{"formula": "ZnPbSeTe", "sg": "P3m1", "xc": "SCAN", "harmonic mean of the directional hole effective masses [m0]": 0.346}
{"formula": "In3Ga2P3Sb2", "sg": "Imm2", "xc": "HSE06 hybrid DFT", "theoretical band gap Eg [eV]": 0.5}
{"formula": "La2AgAs2O", "sg": "#12", "case": "uniaxial ε_[001] = +1.6%, ε⊥ = 0", "xc": "HSE06 hybrid DFT", "theoretical band gap Eg [eV]": 0.5}
{"formula": "Ni3Sn-type Ni3In", "case": "uniaxial strain ∥ [0001]: -2.4%", "xc": "r2SCAN meta-GGA", "atomic volume [Å^3/atom]": 13}